r2SCAN+rVV10 predicts that glassy Hf$_{0.78}$Zr$_{0.22}$O$_2$ (remark: a learned potential made the glass) has a phonon heat capacity C$_v$(500 K) in the harmonic approximation of 0.349 kJ/(kg K) and a phonon heat capacity C$_v$(600 K) in the harmonic approximation of 0.361 kJ/(kg K). r2SCAN+rVV10 gives glassy Sb$_{25}$Te$_{75}$ (remark: a learned potential made the glass) a phonon heat capacity C$_v$(100 K) in the harmonic approximation of 0.170 kJ/(kg K), a phonon heat capacity C$_v$(150 K) in the harmonic approximation of 0.184 kJ/(kg K), a phonon heat capacity C$_v$(200 K) in the harmonic approximation of 0.190 kJ/(kg K), a phonon heat capacity C$_v$(250 K) in the harmonic approximation of 0.192 kJ/(kg K), a phonon heat capacity C$_v$(300 K) in the harmonic approximation of 0.194 kJ/(kg K) and a phonon heat capacity C$_v$(400 K) in the harmonic approximation of 0.196 kJ/(kg K). r2SCAN+rVV10 gives glassy SiO$_2$-La$_2$O$_3$-MgO-K$_2$O (molar ratio 82:6:8.7:3.3) (remark: a learned potential made the glass) a phonon heat capacity C$_v$(100 K) in the harmonic approximation of 0.251 kJ/(kg K), a phonon heat capacity C$_v$(150 K) in the harmonic approximation of 0.377 kJ/(kg K), a phonon heat capacity C$_v$(200 K) in the harmonic approximation of 0.480 kJ/(kg K), a phonon heat capacity C$_v$(250 K) in the harmonic approximation of 0.565 kJ/(kg K), a phonon heat capacity C$_v$(300 K) in the harmonic approximation of 0.634 kJ/(kg K) and a phonon heat capacity C$_v$(400 K) in the harmonic approximation of 0.739 kJ/(kg K). r2SCAN+rVV10 predicts that glassy Se$_{76}$Sb$_{17}$Ga$_7$ (remark: a learned potential made the glass) has a phonon heat capacity C$_v$(500 K) in the harmonic approximation of 0.287 kJ/(kg K) and a phonon heat capacity C$_v$(600 K) in the harmonic approximation of 0.288 kJ/(kg K). r2SCAN+rVV10 gives glassy SiO$_2$-B$_2$O$_3$-Al$_2$O$_3$ (molar ratio 71:14.8:14.2) (remark: a learned potential made the glass; the cells have voids) a phonon heat capacity C$_v$(500 K) in the harmonic approximation of 1.02 kJ/(kg K) and a phonon heat capacity C$_v$(600 K) in the harmonic approximation of 1.09 kJ/(kg K). r2SCAN+rVV10 predicts that glassy Si$_{78}$N$_{17}$O$_5$ (mass density 2.291 g cm⁻³) (remark: a learned potential made the glass) has a phonon heat capacity C$_v$(500 K) in the harmonic approximation of 0.875 kJ/(kg K) and a phonon heat capacity C$_v$(600 K) in the harmonic approximation of 0.907 kJ/(kg K). r²SCAN predicts that melt-quenched amorphous Fe$_{77}$Si$_{12}$Zr$_{11}$ (remark: a learned potential made the glass) has a phonon heat capacity C$_v$(500 K) in the harmonic approximation of 0.428 kJ/(kg K) and a phonon heat capacity C$_v$(600 K) in the harmonic approximation of 0.432 kJ/(kg K). r2SCAN+rVV10 predicts that glassy Se$_{50}$Te$_{35}$Ge$_{15}$ (remark: a learned potential made the glass) has a phonon heat capacity C$_v$(100 K) in the harmonic approximation of 0.195 kJ/(kg K), a phonon heat capacity C$_v$(150 K) in the harmonic approximation of 0.225 kJ/(kg K), a phonon heat capacity C$_v$(200 K) in the harmonic approximation of 0.240 kJ/(kg K), a phonon heat capacity C$_v$(250 K) in the harmonic approximation of 0.247 kJ/(kg K), a phonon heat capacity C$_v$(300 K) in the harmonic approximation of 0.251 kJ/(kg K) and a phonon heat capacity C$_v$(400 K) in the harmonic approximation of 0.256 kJ/(kg K).